Calculated properties

| crystal | space group | functional | remark | ΔEf [eV/atom] |
|---|---|---|---|---|
| PbTl2Se2O8 | R-3m | r2SCAN meta-GGA | - | -0.98 |
| Al2TeSe | Ima2 | TM | doubtful: it includes the strain energy of another functional's geometry | -0.25 |
| Pt2Si3 | P-3m1 | r2SCAN meta-GGA | - | -0.31 |
| Co5PtCu | I4mm | PET-OMat-S (machine-learned potential) | - | 0.05 |